Simulation summary

BaMnSbF [P4/nmm] | r2SCAN+rVV10 | DOS effective mass md* of the conduction band: 3.6 mₑ | NC (300 K): 1.7e+20 per cm³ | CB1–CB2 separation within the CBM spin channel: 0.00 eV | hole effective mass mh*: 0.61 mₑ | density of states effective mass of holes: 3.1 mₑ | NV (300 K): 1.4e+20 per cm³
Ag₂PbAlF₈ [No. 2] | r²SCAN | DOS effective mass md* of the conduction band: 5.5 mₑ | NC (300 K): 3.3e+20 per cm³ | CB1–CB2 separation within the CBM spin channel: 2.93 eV | separation between Ec↑ and Ec↓: 2.92 eV | hole effective mass mh*: 4.4 mₑ | density of states effective mass of holes: 3.9 mₑ
KTl₂NpF₈ [No. 119] | r²SCAN | DOS effective mass md* of the conduction band: 9.2 mₑ | NC (300 K): 7e+20 per cm³ | CB1–CB2 separation within the CBM spin channel: 0.34 eV | separation between Ec↑ and Ec↓: 1.41 eV | hole effective mass mh*: 4.1 mₑ | density of states effective mass of holes: 3.7 mₑ
Ac₂ZnTiO₆ [No. 99] | r²SCAN | DOS effective mass md* of the conduction band: 11 mₑ | NC (300 K): 8.7e+20 per cm³ | energy separation to the next conduction band: 0.00 eV | hole effective mass mh*: 1.1 mₑ | density of states effective mass of holes: 1.6 mₑ | NV (300 K): 5.3e+19 per cm³
RbGeBr₂Cl [No. 123] | r2SCAN+rVV10 | DOS effective mass md* of the conduction band: 0.57 mₑ | NC (300 K): 1.1e+19 per cm³ | energy separation to the next conduction band: 0.00 eV | hole effective mass mh*: 0.054 mₑ | density of states effective mass of holes: 0.050 mₑ | NV (300 K): 2.8e+17 per cm³
O3-nickel(IV) oxide | r2SCAN+U+rVV10 | DOS effective mass md* of the conduction band: 3.7 mₑ | NC (300 K): 1.8e+20 per cm³ | energy separation to the next conduction band: 0.96 eV | hole effective mass mh*: 2.1 mₑ | density of states effective mass of holes: 7.7 mₑ | NV (300 K): 5.4e+20 per cm³
C6H8Cl2N2O2Zn [Pc] | r2SCAN+rVV10 | DOS effective mass md* of the conduction band: 9.6 mₑ | NC (300 K): 7.5e+20 per cm³ | energy separation to the next conduction band: 0.00 eV | hole effective mass mh*: 6.1 mₑ | density of states effective mass of holes: 9.3 mₑ | NV (300 K): 7.2e+20 per cm³
YIrO₄ [No. 14] | r²SCAN | DOS effective mass md* of the conduction band: 5.8 mₑ | NC (300 K): 3.5e+20 per cm³ | CB1–CB2 separation within the CBM spin channel: 0.07 eV | hole effective mass mh*: 2.5 mₑ | density of states effective mass of holes: 6.8 mₑ | NV (300 K): 4.4e+20 per cm³